HSE06 hybrid DFT gives an As atom occupying a N lattice site next to a F atom occupying a N lattice site in hexagonal gallium nitride (charge +1, spin 1/2, about C1 symmetry, nucleus: Ga with 3 N at 1.92 to 1.94 Å, 2.9 Å from the atom with the most spin) (remark: this charge is never the stable one; the isotropic part lacks core polarization) a gallium-69 hyperfine parameter along the principal axis of weakest coupling of 292 MHz, a ⁶⁹Ga principal hyperfine coupling constant (second largest in magnitude) of 295 MHz and a largest-magnitude principal value of the ⁶⁹Ga hyperfine tensor of 417 MHz.